potassium lithium scandium iodide (K2LiScI6) (I4/m) | PET-OMat-S (machine-learned potential) | frequency of the highest optical mode at Γ in the computed cell 210.5 1/cm